Computed values

Q: What does ωB97M-V/C-PCM//B3LYP-D4 give for the Si–N bond-breaking reaction between H$_{2}$F$_{3}$⁻ and a cluster mimicking silicon nitride (Si(NH$_{2}$)$_{3}$-N(SiH$_{3}$)$_{2}$) under aqueous conditions (3 additional explicit water molecules, 1 M etchant, associative mechanism) (remark: this method missed its lab check; the change with temperature is unreliable; probably overstates the barrier, as another protonated group would leave first; ωB97M-V's Si-N barriers are far below those from measured etch rates)?
A: The decadic logarithm of the Eyring–Polanyi rate per bond in s⁻¹ at 80 °C with etchant at 1 mol dm⁻³ is 1.0.

Q: What does LC-ωPBE-D3(BJ)/SMD//B3LYP-D4 give for the aqueous cleavage of the Ge-O bond of GeH(GeH3)2-OH (a cluster model of germanium) by HF2⁻ (3 additional explicit water molecules, 1 M etchant, associative mechanism) (remark: this method missed its lab check; the change with temperature is unreliable)?
A: The decadic logarithm of the Eyring–Polanyi rate per bond in s⁻¹ at 80 °C with etchant at 1 mol dm⁻³ is 3.9.

Task: estimate the ωB97M-V/C-PCM//B3LYP-D4 result for the aqueous cleavage of the Ge-N bond of Ge(OH)3-NHGe(OH)3 (a cluster model of the oxidised surface of a nitride of Ge) by OH⁻ (3 further explicit waters, etchant at 1 mol/L, associative path) (remark: this method missed its lab check; the change with temperature is unreliable).
Answer: decadic logarithm of the Eyring–Polanyi rate per bond in s⁻¹ at 80 °C with etchant at 1 mol dm⁻³ 8.5

Task: estimate the LC-ωPBE-D3(BJ)/SMD//B3LYP-D4 result for the aqueous cleavage of the Si-H bond of Si(SiH3)3-H (a cluster model of silicon) by acid hydrolysis with H3O⁺ (1 M etchant, +3 explicit H2O, direct reaction, no adduct formed) (remark: this method missed its lab check; the change with temperature is unreliable; probably too high, as the hydronium must stay beside the bond).
Answer: decadic logarithm of the Eyring–Polanyi rate per bond in s⁻¹ at 80 °C with etchant at 1 mol dm⁻³ -8.7 and decadic logarithm of the Eyring–Polanyi rate per bond in s⁻¹ at 160 °C with etchant at 1 mol dm⁻³ -6.3

Task: estimate the ωB97M-V/C-PCM//B3LYP-D4 result for the aqueous cleavage of the Si-O bond of Si(OH)3-OZr(OH)3 (a cluster model of a silicate of Zr) by HF with H3O⁺ (3 further explicit waters, etchant at 1 mol/L, its parts already together, associative path) (remark: this method missed its lab check; the change with temperature is unreliable; the metal has fewer neighbors than in many solids, so may react far more easily than its film; the metal may hold too few waters; forms with a further bridge, which can be much lower, were left out).
Answer: common logarithm of the transition-state theory (TST) rate per bond per second with 1 molar pre-associated etchant at 80 °C 6.4

Task: estimate the r2SCAN-D4/SMD//B3LYP-D4 result for the wet-chemical oxidation of the Ge-H bond in a GeH$_{2}$(SiH$_{3}$)-H cluster representing SiGe by aqueous HO$_{2}$⁻ (etchant conc. 1 M, single-step oxidation, 3 added explicit H₂O) (remark: this method missed its lab check; the change with temperature is unreliable; B3LYP-D4 and ωB97M-V disagree, so the saddle may be misplaced; ωB97M-V's barriers for Ge and SiGe are far above those from measured etch rates).
Answer: decadic logarithm of the Eyring–Polanyi rate per bond in s⁻¹ at 80 °C with etchant at 1 mol dm⁻³ -0.4

Task: estimate the PBE0-D3(BJ)/SMD//B3LYP-D4 result for the wet-chemical oxidation by aqueous H$_{2}$O$_{2}$ of the Si-Si bond of Si(OH)$_{2}$-Si on a Si(100)-like edge of a 10-atom Si cage cluster passivated with H (stepwise oxidative pathway, 1 M etchant, 3 added explicit waters) (remark: this method missed its lab check; the change with temperature is unreliable).
Answer: decadic logarithm of the Eyring–Polanyi rate per bond in s⁻¹ at 80 °C with etchant at 1 mol dm⁻³ 0.9

Q: What does r2SCAN-D4/SMD//B3LYP-D4 give for the aqueous oxidation of the Ge-Ge bond of GeH3-GeH3 (a cluster model of germanium) by H2O2 (etchant conc. 1 M, single-step oxidation, 3 added explicit H₂O) (remark: this method missed its lab check; the change with temperature is unreliable; B3LYP-D4 and ωB97M-V disagree, so the saddle may be misplaced; ωB97M-V's barriers for Ge and SiGe are far above those from measured etch rates)?
A: The decadic logarithm of the Eyring–Polanyi rate per bond in s⁻¹ at 80 °C with etchant at 1 mol dm⁻³ is -5.3.

Task: estimate the ωB97M-V/C-PCM//B3LYP-D4 result for aqueous-phase Si–Ge bond scission in the SiGe cluster model SiH$_{2}$(GeH$_{3}$)-GeH$_{3}$ by HF in the presence of HCl (explicit solvation by 3 extra waters, 1 molar etchant in preassociated form, direct channel, not via an adduct) (remark: this method missed its lab check; the change with temperature is unreliable; ωB97M-V's barriers for Ge and SiGe are far above those from measured etch rates).
Answer: common logarithm of the transition-state theory (TST) rate per bond per second with 1 molar pre-associated etchant at 80 °C -8.9

Q: What does r2SCAN-D4/SMD//B3LYP-D4 give for the aqueous oxidation of the Ge-Si bond of GeH2-Si on an edge of a ten-atom cage cut from silicon and capped with H, as on a (100) face, with Si elsewhere (a cluster model of SiGe) by HO2⁻ (stepwise oxidative pathway, 1 M etchant, 3 added explicit waters) (remark: this method missed its lab check; the change with temperature is unreliable; ωB97M-V's barriers for Ge and SiGe are far above those from measured etch rates)?
A: The decadic logarithm of the Eyring–Polanyi rate per bond in s⁻¹ at 80 °C with etchant at 1 mol dm⁻³ is 6.1.

Task: estimate the r2SCAN-D4/SMD//B3LYP-D4 result for In-Sb bond breaking by H2O in the water-solvated In(OH)$_{2}$(H$_{2}$O)-SbH$_{2}$ cluster model of InSb (pure-water hydrolysis, 3 explicit water molecules added) (remark: this method missed its lab check; the change with temperature is unreliable; the metal has fewer neighbors than in many solids, so may react far more easily than its film; the metal may hold too few waters; ωB97M-V's barriers on metals are below measured ones).
Answer: log10(k$_{Eyring}$/s⁻¹) per bond at 80 °C in pure water -5.4 and log10(k$_{Eyring}$/s⁻¹) per bond at 160 °C in pure water -3.1

Task: estimate the LC-ωPBE-D3(BJ)/SMD//B3LYP-D4 result for aqueous-phase Ge-O bond scission by H$_{3}$PO$_{4}$ in the SiGe oxide model cluster Ge(OH)$_{3}$-OSiH$_{3}$ (3 additional explicit water molecules, 1 M etchant, associative mechanism) (remark: this method missed its lab check; the change with temperature is unreliable).
Answer: decadic logarithm of the Eyring–Polanyi rate per bond in s⁻¹ at 80 °C with etchant at 1 mol dm⁻³ 5.0 and decadic logarithm of the Eyring–Polanyi rate per bond in s⁻¹ at 160 °C with etchant at 1 mol dm⁻³ 4.3

Task: estimate the LC-ωPBE-D3(BJ)/SMD//B3LYP-D4 result for HCl-induced splitting of Si(OSiH$_{3}$)$_{3}$-OH (SiO$_{2}$ model cluster) at its Si–O bond under aqueous conditions (explicit solvation by 3 extra waters, 1 molar etchant in preassociated form, direct channel, not via an adduct) (remark: this method missed its lab check; the change with temperature is unreliable).
Answer: common logarithm of the transition-state theory (TST) rate per bond per second with 1 molar pre-associated etchant at 80 °C -0.1

Q: What does r2SCAN-D4/SMD//B3LYP-D4 give for wet-chemical scission of the hafnium silicate model compound Si(OH)$_{3}$–OHf(OH)$_{3}$ at its Si–O linkage by F⁻ in aqueous medium (3 additional explicit water molecules, 1 M etchant, associative mechanism) (remark: this method missed its lab check; the change with temperature is unreliable; the metal has fewer neighbors than in many solids, so may react far more easily than its film; the metal may hold too few waters; forms with a further bridge, which can be much lower, were left out)?
A: The decadic logarithm of the Eyring–Polanyi rate per bond in s⁻¹ at 80 °C with etchant at 1 mol dm⁻³ is 2.9.

Q: What does LC-ωPBE-D3(BJ)/SMD//B3LYP-D4 give for the aqueous cleavage of the Ga-O bond of Ga(OH)F(H2O)-OGa(OH)2(H2O) (a cluster model of Ga2O3) by H2O2 (keeping its O-O bond) (3 further explicit waters, etchant at 1 mol/L, a path on which the metal first binds the new group) (remark: this method missed its lab check; the change with temperature is unreliable; the metal has fewer neighbors than in many solids, so may react far more easily than its film; the metal may hold too few waters; ωB97M-V's barriers on metals are below measured ones; forms with a further bridge, which can be much lower, were left out)?
A: The decadic logarithm of the Eyring–Polanyi rate per bond in s⁻¹ at 80 °C with etchant at 1 mol dm⁻³ is 3.8.

Task: estimate the ωB97M-V/C-PCM//B3LYP-D4 result for the aqueous cleavage of the Ge-S bond of Ge(OH)3-SGeH3 (a cluster model of sulfur-passivated germanium) by HF2⁻ (3 additional explicit water molecules, 1 M etchant, associative mechanism) (remark: this method missed its lab check; the change with temperature is unreliable).
Answer: decadic logarithm of the Eyring–Polanyi rate per bond in s⁻¹ at 80 °C with etchant at 1 mol dm⁻³ 3.8

Q: What does PBE0-D3(BJ)/SMD//B3LYP-D4 give for the aqueous cleavage of the Si-Si bond of SiH2-SiH2 in the ring SiH2(SiH2)4 (a cluster model of amorphous silicon) by F⁻ (3 additional explicit water molecules, 1 M etchant, associative mechanism) (remark: this method missed its lab check; the change with temperature is unreliable)?
A: The decadic logarithm of the Eyring–Polanyi rate per bond in s⁻¹ at 80 °C with etchant at 1 mol dm⁻³ is -1.9.

Task: estimate the ωB97M-V/C-PCM//B3LYP-D4 result for the aqueous cleavage of the Al-N bond of [Al(OH)3-NH2]⁻ (a cluster model of AlN in an alkali) by acid hydrolysis with H3O⁺ (3 further explicit waters, etchant at 1 mol/L, hydrolysis) (remark: this method missed its lab check; the change with temperature is unreliable; the metal has fewer neighbors than in many solids, so may react far more easily than its film; the metal may hold too few waters; ωB97M-V's barriers on metals are below measured ones).
Answer: decadic logarithm of the Eyring–Polanyi rate per bond in s⁻¹ at 80 °C with etchant at 1 mol dm⁻³ 9.4 and decadic logarithm of the Eyring–Polanyi rate per bond in s⁻¹ at 160 °C with etchant at 1 mol dm⁻³ 10.3

Q: What does LC-ωPBE-D3(BJ)/SMD//B3LYP-D4 give for the aqueous cleavage of the Si-Si bond of Si(SiH3)(OH)2-SiH3 (a cluster model of silicon) by water (helped by H3PO4) (3 further explicit waters, etchant at 1 mol/L, direct path with no adduct) (remark: this method missed its lab check; the change with temperature is unreliable)?
A: The decadic logarithm of the Eyring–Polanyi rate per bond in s⁻¹ at 80 °C with etchant at 1 mol dm⁻³ is -4.5 and the decadic logarithm of the Eyring–Polanyi rate per bond in s⁻¹ at 160 °C with etchant at 1 mol dm⁻³ is -3.1.

Q: What does ωB97M-V/C-PCM//B3LYP-D4 give for HCl-induced splitting of GeF$_{3}$-OGe(OH)$_{3}$ (GeO$_{2}$ model cluster) at its Ge–O bond under aqueous conditions (associative route in 1 M pre-associated etchant with 3 extra explicit solvent waters) (remark: this method missed its lab check; the change with temperature is unreliable)?
A: The common logarithm of the transition-state theory (TST) rate per bond per second with 1 molar pre-associated etchant at 80 °C is 8.4.

Task: estimate the LC-ωPBE-D3(BJ)/SMD//B3LYP-D4 result for the aqueous oxidation of the Si-Si bond of SiH3-SiH3 (a cluster model of silicon) by HO2⁻ (stepwise oxidative pathway, 1 M etchant, 3 added explicit waters) (remark: this method missed its lab check; the change with temperature is unreliable).
Answer: decadic logarithm of the Eyring–Polanyi rate per bond in s⁻¹ at 80 °C with etchant at 1 mol dm⁻³ 0.8

Q: What does PBE0-D3(BJ)/SMD//B3LYP-D4 give for the aqueous oxidation of the Si-Si bond of SiH-Si across the dimer of a nine-atom cage cut from Si(100) and capped with H (a cluster model of silicon) by peracetic acid (3 further explicit waters, etchant at 1 mol/L, one-step oxidation) (remark: this method missed its lab check; the change with temperature is unreliable)?
A: The decadic logarithm of the Eyring–Polanyi rate per bond in s⁻¹ at 80 °C with etchant at 1 mol dm⁻³ is -3.5.

Q: What does LC-ωPBE-D3(BJ)/SMD//B3LYP-D4 give for HF-induced splitting of Si(OH)$_{2}$F-OSiH$_{3}$ (SiO$_{2}$ model cluster) at its Si–O bond under aqueous conditions (3 additional explicit water molecules, 1 M etchant, associative mechanism) (remark: this method missed its lab check; the change with temperature is unreliable)?
A: The decadic logarithm of the Eyring–Polanyi rate per bond in s⁻¹ at 80 °C with etchant at 1 mol dm⁻³ is 4.4.

Q: What does LC-ωPBE-D3(BJ)/SMD//B3LYP-D4 give for the wet-chemical oxidation of the Si-H bond in a SiH(GeH$_{3}$)$_{2}$-H cluster representing SiGe by aqueous HO$_{2}$⁻ (stepwise oxidative pathway, 1 M etchant, 3 added explicit waters) (remark: this method missed its lab check; the change with temperature is unreliable)?
A: The decadic logarithm of the Eyring–Polanyi rate per bond in s⁻¹ at 80 °C with etchant at 1 mol dm⁻³ is -5.3.

Q: What does r2SCAN-D4/SMD//B3LYP-D4 give for the aqueous cleavage of the Al-N bond of Al(OH)2(H2O)-NHAl(OH)2(H2O) (a cluster model of AlN) by HF with H3O⁺ (3 further explicit waters, etchant at 1 mol/L, its parts already together, a path on which the metal first binds the new group) (remark: this method missed its lab check; the change with temperature is unreliable; the metal has fewer neighbors than in many solids, so may react far more easily than its film; the metal may hold too few waters; ωB97M-V's barriers on metals are below measured ones; forms with a further bridge, which can be much lower, were left out)?
A: The common logarithm of the transition-state theory (TST) rate per bond per second with 1 molar pre-associated etchant at 80 °C is 2.1.

Q: What does PBE0-D3(BJ)/SMD//B3LYP-D4 give for the aqueous cleavage of the Ge-O bond of Ge(OH)2F-OSiH3 (a cluster model of SiGe's oxide) by acid hydrolysis with H3O⁺ (3 further explicit waters, etchant at 1 mol/L, associative path) (remark: this method missed its lab check; the change with temperature is unreliable; probably too high, as the hydronium must stay beside the bond)?
A: The decadic logarithm of the Eyring–Polanyi rate per bond in s⁻¹ at 80 °C with etchant at 1 mol dm⁻³ is 3.5 and the decadic logarithm of the Eyring–Polanyi rate per bond in s⁻¹ at 160 °C with etchant at 1 mol dm⁻³ is 3.3.

Q: What does PBE0-D3(BJ)/SMD//B3LYP-D4 give for H$_{3}$O⁺-mediated Ge–Si bond hydrolysis in Ge(SiH$_{3}$)(OH)$_{2}$–SiH$_{3}$ (SiGe cluster model) in aqueous solution (1 M etchant, +3 explicit H2O, direct reaction, no adduct formed) (remark: this method missed its lab check; the change with temperature is unreliable; probably too high, as the hydronium must stay beside the bond; ωB97M-V's barriers for Ge and SiGe are far above those from measured etch rates)?
A: The decadic logarithm of the Eyring–Polanyi rate per bond in s⁻¹ at 80 °C with etchant at 1 mol dm⁻³ is -16.3 and the decadic logarithm of the Eyring–Polanyi rate per bond in s⁻¹ at 160 °C with etchant at 1 mol dm⁻³ is -13.0.

Q: What does r2SCAN-D4/SMD//B3LYP-D4 give for NH$_{3}$-induced splitting of Hf(OH)$_{3}$-OHf(OH)$_{3}$ (HfO$_{2}$ model cluster) at its Hf–O bond under aqueous conditions (plus 3 explicit H2O, etchant conc. 1 M, route beginning with attachment of the incoming group to the metal) (remark: this method missed its lab check; the change with temperature is unreliable; the metal has fewer neighbors than in many solids, so may react far more easily than its film; the metal may hold too few waters; ωB97M-V's barriers on metals are below measured ones; forms with a further bridge, which can be much lower, were left out)?
A: The decadic logarithm of the Eyring–Polanyi rate per bond in s⁻¹ at 80 °C with etchant at 1 mol dm⁻³ is 3.5.

Task: estimate the LC-ωPBE-D3(BJ)/SMD//B3LYP-D4 result for the splitting of Ge(OH)$_{2}$F-OSiH$_{3}$ (model cluster for the oxide of SiGe) at its Ge–O bond by HF together with H$_{3}$O⁺ in aqueous medium (associative route in 1 M pre-associated etchant with 3 extra explicit solvent waters) (remark: this method missed its lab check; the change with temperature is unreliable).
Answer: common logarithm of the transition-state theory (TST) rate per bond per second with 1 molar pre-associated etchant at 80 °C 4.9

Q: What does r2SCAN-D4/SMD//B3LYP-D4 give for the aqueous cleavage of the Si-H bond of Si(SiH3)(PH2)(OH)-H (a cluster model of silicon with phosphorus) by HF (3 further explicit waters, etchant at 1 mol/L, associative path) (remark: this method missed its lab check; the change with temperature is unreliable)?
A: The decadic logarithm of the Eyring–Polanyi rate per bond in s⁻¹ at 80 °C with etchant at 1 mol dm⁻³ is 4.4.

Task: estimate the DLPNO-CCSD(T)/CBS//B3LYP-D4 plus ωB97M-V/SMD solvation result for the aqueous cleavage of the Si-Cl bond of SiH2(SiH3)-Cl (a cluster model of silicon after a halogen's etch) by water (helped by HF) (3 further explicit waters, etchant at 1 mol/L, associative path) (remark: this method missed its lab check; the change with temperature is unreliable; rough, as its top isn't a saddle).
Answer: decadic logarithm of the Eyring–Polanyi rate per bond in s⁻¹ at 80 °C with etchant at 1 mol dm⁻³ 4.9

Q: What does LC-ωPBE-D3(BJ)/SMD//B3LYP-D4 give for Ge–H bond scission by OH⁻(aq) in the GeH(GeH$_{3}$)$_{2}$-H cluster model of germanium (1 M etchant, +3 explicit H2O, direct reaction, no adduct formed) (remark: this method missed its lab check; the change with temperature is unreliable; rough, as its top isn't a saddle; ωB97M-V's barriers for Ge and SiGe are far above those from measured etch rates)?
A: The decadic logarithm of the Eyring–Polanyi rate per bond in s⁻¹ at 80 °C with etchant at 1 mol dm⁻³ is -7.3.